{"compound": "NbTaCSi", "space_group": "R3m", "method": "revTPSS", "density of electronic states g(E) within roughly 0.2 eV on either side of the Fermi level [states/eV per atom]": 0.654, "mean Fermi speed [10⁵ m/s]": 5.016}
{"compound": "Ru2B3", "space_group": "P63/mmc", "system": "biaxial ε∥ = +1%, (0001) plane", "method": "DFT-LDA", "density of electronic states g(E) within roughly 0.2 eV on either side of the Fermi level [states/eV per atom]": 0.201, "E(ε) − E(0) [meV per atom]": 3.633, "mean biaxial stress (tension positive) [GPa]": 6.262}
{"compound": "CuSe", "space_group": "Pmmn", "system": "with the lattice vectors of CuTe", "method": "PBE+D3(BJ)", "density of electronic states g(E) within roughly 0.2 eV on either side of the Fermi level [states/eV per atom]": 0.601, "mean Fermi speed [10⁵ m/s]": 4.348}
{"compound": "Au3Sn", "space_group": "Fm-3m", "system": "with the lattice vectors of Au3Pb", "method": "DFT-LDA", "density of electronic states g(E) within roughly 0.2 eV on either side of the Fermi level [states/eV per atom]": 0.209, "mean Fermi speed [10⁵ m/s]": 11.34}
{"compound": "B2 WMo", "space_group": "Pm-3m", "system": "-4.5% uniaxial strain along [111], other dimensions held", "method": "LDA (VWN)", "density of electronic states g(E) within roughly 0.2 eV on either side of the Fermi level [states/eV per atom]": 0.517}
{"compound": "fcc Ca", "space_group": "Fm-3m", "system": "ε_[001] = -1%, uniaxial", "method": "DFT (PBEsol)", "density of electronic states g(E) within roughly 0.2 eV on either side of the Fermi level [states/eV per atom]": 1.312}
{"compound": "ZrS2", "space_group": "Fm-3m", "method": "DFT-LDA", "remark": "doubtful", "density of electronic states g(E) within roughly 0.2 eV on either side of the Fermi level [states/eV per atom]": 0.234}
{"compound": "CoAl2B6", "space_group": "R-3m", "method": "r2SCAN meta-GGA", "remark": "not the ground state", "density of electronic states g(E) within roughly 0.2 eV on either side of the Fermi level [states/eV per atom]": 0.204, "spin polarization ratio near the Fermi energy [%]": -34.32, "maximum local spin moment [Bohr magnetons]": 1.903}
{"compound": "La2Fe3AuSi4", "space_group": "P-4m2", "method": "DFT (PBE)", "remark": "not the ground state", "density of electronic states g(E) within roughly 0.2 eV on either side of the Fermi level [states/eV per atom]": 0.696, "spin polarization ratio near the Fermi energy [%]": 13.25, "maximum local spin moment [Bohr magnetons]": 1.314}
{"compound": "KZn2Ga", "space_group": "F-43m", "method": "DFT (PBE)", "density of electronic states g(E) within roughly 0.2 eV on either side of the Fermi level [states/eV per atom]": 0.433, "mean Fermi speed [10⁵ m/s]": 7.746}
{"compound": "TmSb", "space_group": "P63/mmc", "method": "DFT (PBE)", "remark": "doubtful: the average over energy may be far from the value at the Fermi level itself, and can even change the other way", "density of electronic states g(E) within roughly 0.2 eV on either side of the Fermi level [states/eV per atom]": 3.991}
{"compound": "AgF", "system": "isolated sheet", "method": "WC", "density of electronic states g(E) within roughly 0.2 eV on either side of the Fermi level [states/eV per atom]": 0.503}